{"formula": "OsAl", "sg": "Pm-3m", "case": "dissolved Mo, rich limits set by the pure elements or spontaneous vacancies, ignoring other compounds", "xc": "DFT (r2SCAN)", "remark": "this method missed its lab check; this route is in doubt", "Q (V_Os mechanism, equilibrium, Os-rich, from the most stable site) [eV]": 5.48, "Q (V_Os mechanism, equilibrium, Al-rich, from the most stable site) [eV]": 3.21}
{"formula": "product complex in the IrCl2 + SiCl4 abstraction channel of the gas-phase IrCl3 + SiCl3 reaction", "case": "quartet", "xc": "ωB97X-D3(BJ)", "Ir-Cl bond length (bond that breaks during the reaction) [Å]": 3.44, "Mayer bond order (MBO) of the Ir–Cl bond cleaved during the reaction": 0.06, "Si-Cl bond distance (bond that forms during the reaction) [Å]": 2.02, "MBO(Si–Cl) for the bond formed during the reaction": 1.20}